First-principles data

T-phase (P42/nmc) HfO2 (110) film with 6 layers of metal ions and vacuum on both sides, pristine surface, fixed symmetry, indexed using lattice parameters 3.6, 3.6 and 5.2 Å by r2SCAN+rVV10 (remark: not checked against measurements; keeps its phase only while its symmetry is held) => effective coordination number in cation layer 1 (counted from the surface, mean of both faces) 4.9, effective coordination number in cation layer 2 (counted from the surface, mean of both faces) 6.3, effective coordination number in cation layer 3 (counted from the surface, mean of both faces) 6.6
clean Si(001)-(2×1), reaction PH3(g) → PH2* + H* (dissociative adsorption; PH2 goes to the Si atom and H to the C atom) at the two atoms of one dimer (bare Si and bare C), periodic surface cell, 2.36 nm² by transition-state theory on r2SCAN+rVV10 (remark: this method missed its lab check on barriers; the adsorbed state is at another site) => log10 of the rate constant of crossing the barrier in s⁻¹ (from the adsorbed state, 400 °C) 5.6, log10 of the rate constant of crossing the barrier in s⁻¹ (from the adsorbed state, 600 °C) 7.2, log10 of the rate constant of crossing the barrier in s⁻¹ (from the adsorbed state, 800 °C) 8.2, log10 of the rate constant of crossing the barrier in s⁻¹ (from the adsorbed state, 1000 °C) 8.9
Ni2Si (No. 62), (101)-oriented surface, outer planes as cut: Si/Si/Ni/Ni at depths of 0.0/0.8/1.1/1.4 Å, axes: 5.0 × 3.7 × 7.0 Å by rev-vdW-DF2 (remark: not checked against measurements) => work function 4.82 eV; vs expt.: Ni2Si (Pnma): work function 4.94 eV
low-cristobalite SiO2(101) with 4.9 single silanol groups per square nanometre, reaction O-AlMe2* → O-Al(CH2)* + CH4 (hydrogen transfer between ligands; following O-H* + AlMe3 → O-AlMe2* + CH4; the grafted Al is bonded to one O and one OH of the surface), periodic surface cell, 1.63 nm² by r2SCAN+rVV10 => H-C distance at the transition state (a bond that the reaction forms) 1.36 Å, C-H distance at the transition state (a bond that the reaction breaks) 1.75 Å, Al-C distance at the transition state (a bond that the reaction breaks) 2.17 Å, lower bound on the transition state's imaginary frequency 1234 cm-1
the gas-phase ion-pair formation e⁻ + RuH2(PF3)3 → RuH(PF3)3⁺ + H⁻ + e⁻ by r2SCAN-D4//ωB97X-D3(BJ) (remark: not checked against measurements) => thermochemical threshold energy at 0 K 9.58 eV
AlNi (No. 221), suspended (111)-oriented film, 0.74 nm in thickness,, 9-atomic-layer slab, Al termination on both surfaces, ordered Cl overlayer adsorbed on the upper one at a coverage of 7.1 atoms/nm² by r²SCAN => density of states at the Fermi level (per atom of the conductor) 0.503 states/(eV atom)
amorphous Ga-Zn oxide (Ga:Zn = 1:1), O atom (bonded to 2 Ga and 1 Zn; 3.81 Å from the defect) at interstitial H (charge +1; as a hydroxyl; nearest metals Ga at 2.4 Å, Ga at 2.4 Å, Ga at 2.9 Å, Ga at 3.1 Å and Ga at 3.7 Å) by LAK on r2SCAN geometries (remark: such values missed their lab check; a learned potential made the glass) => quadrupole coupling C_Q of ¹⁷O 6.23 MHz
clean NiSi(010) surface (indexed in Pnma with b as the shortest axis), surface Si atom (bonded to 4 Ni and Si, and to Cl and Mo of the adsorbate; level with the adsorbate-free surface's top heavy atom) beside intact adsorbed MoCl5, surface concentration Γ = 0.89 nm⁻² by r2SCAN ΔSCF on r2SCAN+rVV10 geometries (remark: its lab check passed, but had no case like this; the thin slab distorts; the surface is metastable, as it has a lower form; partly dissociated, with a bond stretched by over 18%; at best metastable, as a reacted form is lower) => core-level Si 2p3/2 binding energy (from the Fermi level, calibrated to one measured line) 100.04 eV, core-level Si 2p3/2 binding-energy shift (relative to the substrate's own line) 0.47 eV, initial-state part of the Si 2p3/2 shift (relative to the substrate's own line) 0.38 eV, final-state (screening) part of the Si 2p3/2 shift (relative to the substrate's own line) 0.09 eV
amorphous Ta2O5 surface bearing 4.7 OH groups per nm², reaction BuPO3H2 → O2P(OH)Bu* + H* (by O-H scission; BuPO3H2 = butylphosphonic acid), simulation cell cross-section 1.27 nm² by optB88-vdW//r2SCAN+rVV10 (remark: r2SCAN+rVV10 missed its lab check on barriers; one patch of a glass that a learned potential made; the slab has a lower form) => activation barrier (from the adsorbed state) 0.27 eV, transition-state energy (relative to the separated reactants) -1.98 eV
ordered In0.125Al0.875N (No. 8), Pb dopant on an In site (Pb_{In}), atomically ordered alloy by G0W0@r2SCAN + r2SCAN relaxation energies (remark: spin-orbit coupling matters here, and is left out; the host's gap may be too narrow; not converged with the cell's size; not checked against measurements) => transition level above valence band (+1/0) 3.71 eV, transition level above valence band (0/-1) 3.93 eV
α-Al2O3 (No. 167), Ge dopant on an Al site (Ge_{Al}) by r²SCAN => distance from the Ge atom to its nearest neighbour, O (charge +1) 1.85 Å, displacement of the Ge atom from the lattice site (charge +1) 0.01 Å, distance from the Ge atom to its nearest neighbour, O (charge -2) 2.04 Å, displacement of the Ge atom from the lattice site (charge -2) 0.73 Å, distance from the Ge atom to its nearest neighbour, O (charge -3) 2.05 Å, displacement of the Ge atom from the lattice site (charge -3) 0.76 Å
amorphous In-Ga-Zn oxide (In:Ga:Zn = 2:1:1), O atom (neighbours Zn at 1.94 Å (which has 4 O), In at 2.07 Å (5 O), In at 2.19 Å (6 O), Ga at 2.32 Å (5 O)), defect-free, quenched sample 1 by LAK ΔSCF on r2SCAN geometries (remark: not checked against measurements; a learned potential made the glass) => core-level O 1s binding-energy shift (relative to its element's mean in the defect-free film) -0.35 eV
P21/c monoclinic Hf0.5Zr0.5O2 with cation-site La (6.25%) and anion-site F (3.12%), zero pressure, one Hf15Zr15La2O62F2 SQS by r2SCAN+rVV10 (remark: not checked against measurements) => shortest edge of the pseudocubic cell 5.166 Å, middle edge of the pseudocubic cell 5.235 Å, longest edge of the pseudocubic cell 5.317 Å
clean molybdenum (110) surface, reaction [CH3O3S]* + MoCl5 → Cl* + [CH3O3S]MoCl4* at a full inhibitor layer of methanesulfonic acid (bound by MeSO3H → CH3SO3* + ½ H2; 5.9 per nm²), less one molecule per cell,, surface cell area 1.54 nm², p = 10 Pa by transition-state theory on rev-vdW-DF2//r2SCAN+rVV10 (remark: not checked against measurements; each molecule is taken to wait as the bound ion; from a constrained structure, not a true saddle; the adsorbed precursor is ionized, so this holds only at about one per cell; the product can fall back, so it assumes a further step that takes 1 s; the reference layer relaxed to a lower form; the top may be a constrained point on the way into the layer; with estimated vibrations) => log10 of the net rate per site in s⁻¹, ignoring competing reactions (250 °C) -11.8, log10 of the net rate per site in s⁻¹, ignoring competing reactions (400 °C) -9.4, log10 of the net rate per site in s⁻¹, ignoring competing reactions (550 °C) -7.9
p(2×2)-reconstructed clean Si(100) with buckled dimers, one impact of a neutral 5 eV Cl atom, incident along the normal, on a line that passes 1.79 Å from Si at the top and 0.84 Å from Si 1.4 Å below the top, slab at 0 K by r2SCAN molecular dynamics (remark: one trajectory, not a mean) => greatest depth of the Cl (below the host's highest atom, negative above it) 0.56 Å, closest approach of the projectile to any Si atom 1.76 Å, greatest recoil energy of any of the slab's Si atoms 2.95 eV
reaction Al(CH3)3* → Al(CH3)2* + CH3* on Al-terminated RuAl(100) precovered with 6.5 CH3 per nm², cell cross-section 1.07 nm^2 by RPBE//rev-vdW-DF2 (remark: the layer rearranges into a higher form than its reference, and a lower one may exist; only an estimate, as no saddle converged) => energy of the transition state relative to the gas-phase reactant 2.64 eV
gaseous NiI(NH2), name: amidoiodonickel by r2SCAN-D4//ωB97X-D3(BJ) (remark: not checked against measurements; a ground state's spin is unsure) => adiabatic ionization energy (the cation is rearranged) 9.62 eV
gas-phase reaction e + Ir(O2CH)3 → Ir(O2CH)2 + O2CH⁺ + 2e with rearrangement of the cation by B2GP-PLYP-D3(BJ)//ωB97X-D3(BJ) (remark: not checked against measurements) => thermochemical threshold energy at 0 K 10.86 eV
monoclinic ZrO2(010) between TiN(001) electrodes with 5.5 more O per nm², Ti atom (bonded to 3 O at 1.88 to 2.54 Å and 4 N at 1.97 to 2.38 Å; 2.4 Å from the defect's centre; in the electrode's outer plane) at an N vacancy (in the electrode's outer plane) in a stack by LAK ΔSCF on r2SCAN geometries (remark: atoms' shifts narrowly missed their lab check; one small model of the interface; includes a wider rearrangement of the stack; atoms move off their sites) => core-level Ti 2p binding-energy shift (relative to the same atom without the defect) -0.04 eV
asymmetric 61.9° grain boundary (1 -5 5)/(-7 -1 1) (Σ17) in fluorite AuAl2 by r2SCAN + Landauer transport (remark: this method missed its lab check on pure metals' clean boundaries) => specific resistance 1.29 fΩ m², mean electron reflection probability (incident from the (1 -5 5) grain) 48.3 %, mean electron reflection probability (incident from the (-7 -1 1) grain) 49.0 %, Landauer conductance per area 0.3764 ×10¹⁵ S/m²
clean tungsten (110) surface, bis(cyclopentadienyl)dimethylhafnium adsorbed on a full inhibitor layer of pyridine (bound by pyridine → C5H4N* + ½ H2; 4.7 per nm²), surface cell area 1.48 nm², p = 10 Pa by transition-state theory on rev-vdW-DF2//r2SCAN+rVV10 (remark: not checked against measurements; with estimated vibrations) => log10 of the equilibrium fractional coverage by the intact molecule, ignoring reactions (250 °C) -9.2
PdAl (P213), (210) surface, outer planes as cut: AlPd/Pd/Al/Al at depths of 0.0/0.2/0.3/0.4 Å by rev-vdW-DF2 (remark: not checked against measurements) => work function 4.86 eV
wurtzite AlN with Mg on 2.08% of the cation sites and O on 2.08% of the anion sites, zero pressure, one Al47MgN47O SQS by r2SCAN+rVV10 => mean Born effective charge of Al (perpendicular to c) 2.53 e, mean Born effective charge of Al (along c) 2.68 e, mean Born effective charge of Mg (perpendicular to c) 1.87 e, mean Born effective charge of Mg (along c) 2.05 e, mean Born effective charge of N (perpendicular to c) -2.52 e, mean Born effective charge of N (along c) -2.67 e
wz-AlN with a cation-site Gd concentration of 33.3%, (0001)-oriented film at +2% biaxial strain, single Al32Gd16N48 special quasirandom structure by r2SCAN+rVV10 => volume per cation site 25.95 Å³, c/a ratio 1.502, mean internal parameter u 0.3986, mean in-plane stress (positive if tensile) 4.9 GPa
GaInO4Zn (No. 10), N-vacancy pair (N_{O}–Va_{In}), Ga and Zn ordered in rows, charge 0, spin 1, on the In site with 6 O at a mean 2.19 Å and the O site with 1 Ga and 3 In at a mean 2.15 Å, about C1 symmetry, nucleus: Zn with 4 O at 1.94 to 2.19 Å and 1 N at 2.13 Å, 2.13 Å from the atom with the most spin by HSE => quadrupole coupling eQVzz/h of ⁶⁷Zn 12.2 MHz, field-gradient asymmetry η 0.16, net spin on the atom (in its Voronoi cell) 0.054 electrons, net s spin on the atom (in its PAW sphere) 0.012 electrons, net p spin on the atom (in its PAW sphere) 0.019 electrons, net d spin on the atom (in its PAW sphere) 0.018 electrons
gas-phase dissociation Sb(SiMe3)2 → Sb(SiMe3) + SiMe3 by PBE0-D3(BJ)//ωB97X-D3(BJ) (remark: not checked against measurements) => bond dissociation energy at 0 K 2.52 eV
bare Cu(111) versus amorphous Al2O3 with 7.2 OH per nm², initial uptake of trimethylaluminium after the inhibitor acetic acid (100 Pa; a layer with a one-molecule gap in each cell wherever it stays), precursor at 10 Pa by transition-state theory on r2SCAN+rVV10 (no better than guessing on published processes) (remark: this method missed its lab check on sticking probabilities; first steps on ideal surfaces, not a film's selectivity; one patch of a glass that a learned potential made; the slab has a lower form; this approach missed its lab check on selectivity; uptake on Al2O3 is rough; uptake on Cu(111) is rough) => log10 of the uptake rate on Cu(111) over that on Al2O3 (250 °C) 2.4, log10 of the uptake rate on Cu(111) over that on Al2O3 (350 °C) 2.4
amorphous Si3N4 with 4.3 NH2 and 4.3 NH per nm², reaction Mo(CO)6 → MoC6O6(NH2)* (in which the surface's Si-N bond parts, with what it took from the surface in brackets) at a full inhibitor layer of benzenethiol (bound by PhSH + NH2* → C6H5S* + NH3; 3.4 per nm²), less one molecule per cell,, 1.16 nm² cell, gas at 10 Pa by transition-state theory on rev-vdW-DF2//r2SCAN+rVV10 (remark: not checked against measurements; its edge-sharing tetrahedra may be unusually reactive; one patch of a glass that a learned potential made; the slab has a lower form; with estimated vibrations) => log10 of the rate constant of the reaction from the adsorbed state in s⁻¹ (250 °C) -2.8
β-ZrF4(100) surface, reaction ZrBr2* + F* + HBr(g) → ZrBr3* + HF(g) at a top Zr atom (originally bonded to 6 F), 1.54 nm^2 surface supercell by ωB97M-V//r2SCAN+rVV10 (remark: not checked against measurements; a state may be metastable) => reaction energy of the ligand's uptake 0.64 eV
isolated Cu adatom on Cu(100) biaxially compressed by 1.5% by transition-state theory on PBEsol with r2SCAN+rVV10's prefactor (remark: not checked against measurements) => rate per path of hopping in the easiest direction (25 °C) 450 s⁻¹, rate per path of hopping in the easiest direction (100 °C) 44000 s⁻¹, rate per path of hopping in the easiest direction (250 °C) 8.1e+06 s⁻¹, rate per path of hopping in the easiest direction (400 °C) 1.5e+08 s⁻¹
Al (No. 225), Ru_Al at the ISF on the (111) plane by r2SCAN (VASP) (remark: not checked against measurements; the reference site may not be converged) => segregation energy (on the site nearest the fault plane, negative if bound) 0.079 eV, segregation energy (on the lowest site near the fault, negative if bound) -0.077 eV
bare TiN(100) surface, O atom (bonded to O, and to Ti of the surface; one of 2 alike) of intact adsorbed O3, surface concentration Γ = 0.86 nm⁻² by PBEsol ΔSCF on r2SCAN+rVV10 geometries (remark: not checked against measurements; at best metastable, as a reacted form is lower) => core-level O 1s binding-energy shift (relative to O bonded to O in gaseous O3, after adding the adsorbate-free surface's work function) -7.86 eV